Calculated properties

Q: What does r²SCAN+rVV10 give for CdI2-type manganese iodide?
A: The volume per atom is 33.6 Å3/atom.

Task: estimate the r²SCAN with independent particles and HSE06's gap, at 589 nm result for Ca2SiSe4 [Pnma] (gap: HSE06, wavelength: 589, thickness: 500).
Answer: real part of the refractive index at 589 nm (provided the direct gap exceeds the photon energy) 2.28 and refractive-index anisotropy Δn at 589 nm (when below the direct energy gap) 0.060

Q: What does r2SCAN give for the (011) face of triclinic Ti7GeNb8Sb8O48 [P1]?
A: The surface energy σ is 0.89 J m-2.

Q: What does a calculation of effective masses (r²SCAN on HSE06's structure, without spin-orbit coupling) give for orthorhombic strontium orthoplumbate [Pbam]?
A: The energy separation between the highest and second-highest valence bands at the VBM k-point is 0.11 eV.